Calculated properties

r2SCAN meta-GGA run on Tl2SnS3 (P-1) finished: computed energy gap = 1.4 eV [measured: Tl2SnS3 (monoclinic, C2/m): band gap = 1.44 eV]
PBE0 run on Cs2LiInF6 (Fm-3m) finished: computed energy gap = 8.5 eV
HSE06 hybrid DFT run on CsZnAuS2 (Cmme) finished: computed energy gap = 2.7 eV
HSE06 hybrid DFT run on Pa2Mo2O11 (Cmm2) finished: computed energy gap = 3.5 eV